DFT results

* otherwise H-passivated (111) surface of Si, band of the antisymmetric deformation of SiH3 bonded to Si (4 modes per cell) at the reacting site after the step Si2H6(g) → SiH3* + SiH3* (at two neighbouring top atoms (bare Si and bare Si)), 1.2 nm² cell: r2SCAN+rVV10 (remark: the product may have lower forms) lower end of the band's harmonic frequency range 928 cm^-1, highest harmonic frequency in the band 942 cm^-1